a shorted capacitor of polar (Pca21) HfO2 (001) between B-ended TiB2(0001) electrodes, 8 cation planes thick, AlB2-type TiB2 strained to fit the film, abrupt single-domain model, polarization counted from cubic fluorite, at the interface that the polarization points toward; r²SCAN+rVV10 (remark: not checked against measurements; the film reconstructed here); areal density of contacts from the film's O to the electrode's B: 6.4 per nm²; shortest length of contacts from the film's O to the electrode's B: 1.53 Å; mean length of contacts from the film's O to the electrode's B: 1.58 Å; areal density of contacts from the film's Hf to the electrode's B: 35.7 per nm²; shortest length of contacts from the film's Hf to the electrode's B: 2.46 Å; mean length of contacts from the film's Hf to the electrode's B: 2.72 Å